First-principles data

When an O dangling bond (backed by one Hf) near the interface of amorphous HfO2 on monolayer WSe2 (1.3 Å into the amorphous HfO2 from interface 1) is calculated with HSE06+D3(BJ) (remark: one site in one model; shallow levels aren't counted), the stable charge state with the Fermi level at the VBM of monolayer WSe2 is 1 e and the most stable charge state for EF at the CBM of single-layer WSe2 is -1 e.